DFT results

CrF6Hf (space group #139); r2SCAN+U; magnetic moment per atom 0.00 Bohr magnetons per atom
Cl3MgTl (space group #62); r2SCAN with spin-orbit coupling; VBM spin splitting (r2SCAN) 0.000 meV; valence-band-edge Rashba constant calculated with r²SCAN 0.00 eV Å; conduction-band-edge spin splitting calculated with r²SCAN 0.000 meV; Rashba parameter at the conduction band minimum (r2SCAN) 0.00 eV Å; valence-band-edge valley splitting calculated with r²SCAN 0.000 meV
K2CdPb (space group Cmcm); HSE06; calculated energy band gap 0.19 eV
O4PaY (space group #123); r²SCAN; crystallographic density Dx 8.27 g cm⁻³; energy relative to competing phases -155 meV/atom; cohesive energy 7.66 eV atom⁻¹
AcBr5Rb2 (space group #62); HSEsol; volume 35.6 Å3/atom
B5PS2Se2 (space group #156); r2SCAN+rVV10; crystallographic density Dx 3.56 g cm⁻³; energy relative to competing phases 52 meV/atom; cohesive energy 4.98 eV atom⁻¹
BeCo3Hf2Si4 (space group #115); r²SCAN; crystallographic density Dx 8.37 g cm⁻³; energy relative to competing phases 45 meV/atom; cohesive energy 5.55 eV atom⁻¹; electronic density of states at the Fermi level N(EF) 0.34 per eV per atom
Sr3Cr2O5 (space group Immm); r²SCAN; magnetic moment per atom 0.00 Bohr magnetons per atom